DFT results

* intermetallic La2Ni2In (space group P4/mbm), (100) surface plane, 11.3 Å thick: DFT-PBEsol surface energy 1.21 J/m2
* Cd4ZnHgTe6 (space group P1): hybrid DFT (HSE06) mean distance from Zn to its 4 nearest neighbours 2.684 Å
* titanium cobalt silicide TiCoSi4 (space group R-3m), (11-20) surface plane, 9.0 Å thick: hybrid DFT (HSE06) work function 4.52 eV
* As3Ga2In4Sb3 (space group Pm), neutral missing As atom (site 3 of 3), supercell of 24 atoms: DFT (LDA) density of states within about 0.4 eV of the Fermi level 0.183 states/eV per atom
* Al2NPTi6 (space group C2/m): SevenNet-0 (machine-learned potential) formation energy -0.82 eV/atom
* intermetallic Ta6W5Ru (space group Immm), (001) surface plane, 13.6 Å thick: DFT (r2SCAN) surface energy 3.25 J/m2
* S3Sb2 (space group P2_1/c), sheet, 4 ML: r²SCAN+rVV10+SOC ionization potential 5.90 eV
* intermetallic Ag5CuSn2 (space group Fmm2), substitutional Zn impurity at the Ag site (site 2 of 5), 1-in-20 replacement: DFT-PBEsol density of states within about 0.4 eV of the Fermi level 0.257 states/eV per atom
* tantalum vanadium carbide Ta2V2C3 (space group P-1): DFT-PBEsol density of states within about 0.4 eV of the Fermi level 0.486 states/eV per atom
* MnCoPtAl (space group F-43m), (110) surface, 8.4 Å film: GAM magnetic moment 1.36 μB/atom
* intermetallic ZrIrIn5 (space group P4/mmm), neutral antisite Zr on the In sublattice (12-fold site), vs. pure elements, 28 atoms/cell: r²SCAN+SOC (remark: doubtful: it includes the strain energy of another functional's geometry) formation energy -0.49 eV
* cadmium fluoride CdF2 (space group P4_2/mnm), substitutional Zn impurity at the Cd site, 1-in-8 replacement: DFT (LDA) (remark: doubtful: it includes the strain energy of another functional's geometry) substitution energy -0.49 eV
* intermetallic CaAu2Al (space group R-3m), (11-20) surface plane, 8.9 Å thick: HSEsol (remark: doubtful) density of states within about 0.2 eV of the Fermi level 0.527 states/eV per atom
* delafossite AgInO2, substitutional Ta impurity at the Ag site, 1-in-7 replacement: mTASK net spin moment of the cell 2.074 μB, largest spin moment on one atom 1.450 μB
* lanthanum copper fluoride LaCu2F6 (space group C2/m), (010) surface plane, 4.1 Å thick: DFT (r2SCAN) surface energy 0.39 J/m2
* calcium aluminum germanide Ca3Al2Ge4 (space group C2/m), (110) surface plane, 11.5 Å thick: DFT (r2SCAN) surface energy 0.87 J/m2
* SSnTe (space group I4_1md): DFT (LDA) density of states within about 0.4 eV of the Fermi level 0.408 states/eV per atom
* C3Si2Ta (space group Cm), neutral missing Ta atom (site 1 of 2), supercell of 36 atoms: DFT (r2SCAN) mean outward shift of the defect site's first shell of neighbours 0.105 Å, largest shift of a host atom 0.379 Å
* potassium scandium indium bromide KScIn2Br6 (space group R3), substitutional Pb impurity at the In site (site 2 of 2), 1-in-6 replacement: DFT-PBEsol net spin moment of the cell 1 μB, largest spin moment on one atom 0.431 μB
* intermetallic Lu2Cu2In (space group P4/mbm): r²SCAN+SOC density of states within about 0.2 eV of the Fermi level 0.659 states/eV per atom
* manganese iron germanide MnFe14Ge (space group Cmmm), neutral antisite Ge on the Fe sublattice (site 4 of 6), vs. pure elements, 32 atoms/cell: DFT-PBEsol formation energy -0.58 eV
* NaCl-type CHf, neutral interstitial N, supercell of 54 atoms: DFT-PBEsol density of states within about 0.4 eV of the Fermi level 0.179 states/eV per atom
* MgHgZn2TeSe3 (space group Cm): WC (remark: doubtful: it includes the strain energy of another functional's geometry) energy of mixing from MgHgZn2Se4 and MgHgZn2Te4 in the I-42m structure 9.612 meV/atom
* alpha-O2Te, substitutional W impurity at the Te site, 1-in-8 replacement: r²SCAN+rVV10 (remark: doubtful: differences from other cells or methods may come from unequal k-meshes, smearings or other settings) largest spin moment on one atom 1.010 μB